Calculated properties

[vdW-DF-C09] Co1 Cu5 Pt4 [P-1] (remark: doubtful: it includes the strain energy of another functional's geometry): formation energy = -0.1 eV per atom
[DFT-PBEsol] Co1 Ni2 Si6 [C2/m], (100)-oriented surface, 3.8 Å thick: density of states within about 0.2 eV of the Fermi level = 0.434 states/eV per atom
[MACE-MPA-0 (machine-learned potential)] Al3 Ge2 Mg3 Pd1 [P-62m]: volume = 18 Å³ per atom
[DFT-PBEsol] Ti3Ru3Ir2PtSn3 [Imm2]: density of states within about 0.4 eV of the Fermi level = 0.376 states/eV per atom, shear modulus (Hill average) = 92.48 GPa, Young's modulus (Hill average) = 243.8 GPa, highest zone-centre vibration of the computed cell = 252.3 cm⁻¹, energy of mixing from TiRuIrSn and TiRuPtSn in the I-4m2 structure = -1.614 meV/atom, Poisson's ratio (Hill average) = 0.318
[DFT (r2SCAN)] Sb2 Se6 Sn3 [P-31m], (10-10)-oriented surface, 12.1 Å thick (remark: doubtful: the cell's symmetry or starting geometry may have kept it from a lower structure): work function = 4.8 eV
[DFT (r2SCAN)] C4 Hf1 Nb2 Ta1 [R3m]: density of states within about 0.4 eV of the Fermi level = 0.299 states/eV per atom
[HISS] Ba1 Co2 F6 [P-31m]: magnetic moment = 0.7 μB per atom
[DFT-PBEsol] LaRh4Hg [F-43m]: formation energy = -0.3 eV per atom